DFT results

HfZrPd2Cu2In2 [P-4m2] by r2SCAN => volume per atom 17.0 Å³/atom
Pd₁₆ScZr [C2/m] by r2SCAN => volume per atom 15.3 Å³/atom